scission of surface-bound CHCCHC into surface-bound CCHC and CH on Rh(111) by rev-vdW-DF2 (remark: not checked against measurements) -> ΔrE for separately adsorbed species 0.07 eV
surface step MoF6* + H* → MoF5* + HF* on the (111) face of molybdenum by r²SCAN+rVV10//rev-vdW-DF2 (remark: this method puts whole depositions too far uphill) -> ΔrE for separately adsorbed species -0.84 eV
the reaction cyclo[CH(O)CHCHCHCHCH]* → C6H6* + O* on Ru(10-11) by rev-vdW-DF2 (remark: not checked against measurements) -> ΔrE for separately adsorbed species -1.16 eV
amorphous SiO2 with 4.1 OH per nm², reaction [C7H17NO2Si]H* + Ru(EtCp)2 → [C7H17NO2Si]Ru(EtCp)* + EtCpH (Ru(EtCp)2 = bis(ethylcyclopentadienyl)ruthenium) at a full inhibitor layer of (3-aminopropyl)triethoxysilane (bound by APTES + H* → SiC7H18NO2* + C2H6O; 1.4 per nm²), less one molecule per cell,, 1.45 nm² cell by rev-vdW-DF2//r²SCAN+rVV10 (remark: not checked against measurements; one patch of a glass that a learned potential made; other bonds change too; the slab has a lower form) -> ΔE, separated reactants → adsorbed products 0.57 eV